Formula; Method; Result
gas-phase abstraction reaction of F atoms with Al(C2H5)3 to give Al(CH3CH)(C2H5)2 and HF; ωB97X-D3(BJ); "Al Hirshfeld charge (first product) 0.53 e; F-H distance (new bond, second product) 0.93 Å; Mayer bond index for the F-H bond formed in the second product 0.97; Hirshfeld charge on F in the second product -0.22 e"
the gas-phase abstraction Al(CH3)2Cl + GeH3 → Al(CH3)2 + GeH3Cl; ωB97X-D3(BJ); "Al Hirshfeld charge (first product) 0.37 e; Ge-Cl distance (new bond, second product) 2.15 Å; Mayer bond index for the Ge-Cl bond formed in the second product 1.01; Hirshfeld charge on Ge in the second product 0.33 e"